transition-state theory on RPBE with r2SCAN+rVV10's prefactor run on single Co adatom on Ir-substituted Cu(100) (Ir in 1/4 of the top layer) (remark: not checked against measurements; the adatom is partly embedded, or the surface buckles under it; probably depends on the cell's size; the added element's arrangement is assumed; the prefactor is assumed, and may be tenfold off) finished: rate per path of exchange with a surface atom (25 °C) = 8.4e+06 s⁻¹, rate per path of exchange with a surface atom (100 °C) = 1.2e+08 s⁻¹, rate per path of exchange with a surface atom (250 °C) = 2.4e+09 s⁻¹, rate per path of exchange with a surface atom (400 °C) = 1.3e+10 s⁻¹